DFT results

When MgO (Fm-3m) is measured, the electron affinity is 1 eV and the ionisation energy is 6.7 eV (MIES). HSE06, as a correction to r2SCAN predicts that zinc-blende MgO(110) has a depth of the HSE06 conduction band minimum below the vacuum level of 1.73 eV and an ionisation energy (IE) of the most stable crystal face calculated with HSE06 of 7.00 eV.

HSE06, as a correction to r2SCAN predicts that Ta2Bi4O11(001) in P-1, No. 2 (remark: about 1.2 eV less on a face of like energy) has a depth of the HSE06 conduction band minimum below the vacuum level of 3.41 eV and an IP (HSE06) of 7.51 eV.

HSE06, as a correction to r2SCAN predicts that MgPbO3(11-20) in R3c, No. 161 has a depth of the HSE06 conduction band minimum below the vacuum level of 6.03 eV and an IP (HSE06) of 8.10 eV.